Formula & Space group & Case & Method & Remark & Result \\
\hline
4H-SiC & - & Na_C, 4H polytype, C(h) site, +2 charge state, 1 unpaired electron, off-site Na akin to an interstitial adjacent to a vacancy, 1×10^20 cm⁻³ defects, no phonon–carrier scattering & HSE06 (partly with r2SCAN force constants) + T-matrix and Boltzmann transport & the same calculation in r2SCAN missed its lab check on dopants that give free carriers; the defect's scattering is probably a little low; leaves out scattering by the defect's spin or reorientation; from a small supercell, whose images affect the defect strongly; rough, as a distortion around the defect is nearly unstable & average rate of phonon scattering by defects at 2 THz from bond-stiffness changes alone 3.2 ns⁻¹; average rate of phonon scattering by defects at 3 THz from bond-stiffness changes alone 350 ns⁻¹; average rate of phonon scattering by defects at 4 THz from bond-stiffness changes alone 49 ns⁻¹; average rate of phonon scattering by defects at 6 THz from bond-stiffness changes alone 130 ns⁻¹; average rate of phonon scattering by defects at 8 THz from bond-stiffness changes alone 130 ns⁻¹; average rate of phonon scattering by defects at 12 THz from bond-stiffness changes alone 140 ns⁻¹ \\
bixbyite In2O3 & - & Bi_In, In(C2) site, q = +2, without phonon-carrier scattering, n_def = 1e20 cm⁻³ & HSE06 (partly with r2SCAN force constants) + T-matrix and Boltzmann transport & the same calculation in r2SCAN missed its lab check on dopants that give free carriers; the defect's scattering is probably a little low & average rate of phonon scattering by defects at 0.5 THz from bond-stiffness changes alone 0.0094 ns⁻¹; average rate of phonon scattering by defects at 1 THz from bond-stiffness changes alone 0.15 ns⁻¹; average rate of phonon scattering by defects at 1.5 THz from bond-stiffness changes alone 0.79 ns⁻¹; average rate of phonon scattering by defects at 2 THz from bond-stiffness changes alone 2.7 ns⁻¹; average rate of phonon scattering by defects at 3 THz from bond-stiffness changes alone 23 ns⁻¹; average rate of phonon scattering by defects at 4 THz from bond-stiffness changes alone 35 ns⁻¹ \\
cubic ZnTe & - & P_Zn, N_defect = 1e20 cm^-3, charge state +1, free-carrier scattering omitted & PBEsol (partly with r2SCAN force constants) + T-matrix and Boltzmann transport & the same calculation in r2SCAN missed its lab check on dopants that give free carriers; the defect's scattering is probably a little low; from a small supercell, whose images affect the defect strongly & average rate of phonon scattering by defects at 0.5 THz from bond-stiffness changes alone 1.3 ns⁻¹; average rate of phonon scattering by defects at 1 THz from bond-stiffness changes alone 93 ns⁻¹; average rate of phonon scattering by defects at 1.5 THz from bond-stiffness changes alone 50 ns⁻¹; average rate of phonon scattering by defects at 2 THz from bond-stiffness changes alone 34 ns⁻¹ \\
ZnInGaO4 & R3m & Au on Zn's site, ordered model, charge +1, no free-carrier scattering, 1e20 defects/cm³ & HSE06 (partly with r2SCAN force constants) + T-matrix and Boltzmann transport & the same calculation in r2SCAN missed its lab check on dopants that give free carriers; the defect's scattering is probably a little low; the real, disordered material conducts heat much less well & average rate of phonon scattering by defects at 0.5 THz from bond-stiffness changes alone 0.023 ns⁻¹; average rate of phonon scattering by defects at 2 THz from bond-stiffness changes alone 11 ns⁻¹ \\